Crystal  Method  Remark  Migration barrier of the Pt_Rh–V_Rh complex in the [001] direction [eV]  Migration barrier of the Pt_Rh–V_Rh complex in the [1-20] direction [eV]  Migration activation energy Em of interstitial(cy) Pt parallel to [001] [eV]  Migration activation energy Em of interstitial(cy) Pt parallel to [1-20] [eV]
Pt diffusion within the Σ5 symmetric tilt grain boundary with (210) boundary plane and [001] tilt axis in fcc Rh  r²SCAN  this method missed its lab check  1.24  1.44  1.21  1.55